[HSE06] O vacancy with added NH near the interface of SiO2 on Si0.5Ge0.5(001) strained to Si, 0.3 Å deep in Si0.5Ge0.5, measured from interface 1 (remark: one site in one model; not checked against measurements): binding energy (positive if bound) relative to a free NH radical (charge 0 before and after) = 6.09 eV, binding energy (positive if bound) relative to a free NH radical (Fermi level at the VBM of Si0.5Ge0.5) = 6.09 eV, binding energy (positive if bound) relative to a free NH radical (Fermi level at mid-gap of Si0.5Ge0.5) = 6.09 eV, binding energy (positive if bound) relative to a free NH radical (Fermi level at the CBM of Si0.5Ge0.5) = 6.09 eV
[HSE06] an O vacancy with added NH near the interface of amorphous La2O3 on amorphous SiO2, 0.5 Å into the amorphous La2O3 from interface 1 (remark: one site in one model; not checked against measurements): binding energy (positive if bound) relative to a free NH radical (charge +1 before and after) = 4.79 eV, binding energy (positive if bound) relative to a free NH radical (charge 0 before and after) = 5.95 eV, binding energy (positive if bound) relative to a free NH radical (Fermi level at mid-gap of amorphous La2O3) = 5.95 eV
[HISS] O vacancy with added NH near the interface of amorphous Al2O3 on ZnO(11-20), 0.5 Å deep in a-Al2O3, measured from interface 1 (remark: one site in one model; a lower structure may be missing; not checked against measurements): binding energy (positive if bound) relative to a free NH radical (Fermi level at the CBM of ZnO) = 4.84 eV
[HSE06] O vacancy with added NH near the interface of SiO2 on Si(001) (model 2), 5.2 Å deep in a-SiO2, measured from interface 1 (remark: one site in one model; not checked against measurements): binding energy (positive if bound) relative to a free NH radical (charge 0 before and after) = 6.77 eV, binding energy (positive if bound) relative to a free NH radical (Fermi level at the VBM of Si) = 6.77 eV, binding energy (positive if bound) relative to a free NH radical (Fermi level at mid-gap of Si) = 6.77 eV, binding energy (positive if bound) relative to a free NH radical (Fermi level at the CBM of Si) = 6.77 eV
[HSE06] a regular As-As bond with added NH near the interface of Al2O3 on As-terminated In0.5Ga0.5As(001), 1.2 Å into the In0.5Ga0.5As from interface 1, the upper As-terminated (001) face of In0.5Ga0.5As against Al2O3 (remark: one site in one model; a lower structure may be missing; the passivant doesn't stay bonded at the defect; includes a wider rearrangement of the stack; not checked against measurements): binding energy (positive if bound) relative to a free NH radical (charge +2 before and after) = 3.51 eV
[r2SCAN] an O vacancy with added NH near the interface of SiO2 on the polar faces of 4H-SiC (model 3), 0.8 Å into the amorphous SiO2 from interface 1, the Si face, (0001), of 4H-SiC against SiO2 (remark: one site in one model; not checked against measurements): binding energy (positive if bound) relative to a free NH radical (charge 0 before and after) = 5.32 eV, binding energy (positive if bound) relative to a free NH radical (Fermi level at the VBM of 4H-SiC) = 5.32 eV, binding energy (positive if bound) relative to a free NH radical (Fermi level at mid-gap of 4H-SiC) = 5.32 eV, binding energy (positive if bound) relative to a free NH radical (Fermi level at the CBM of 4H-SiC) = 5.32 eV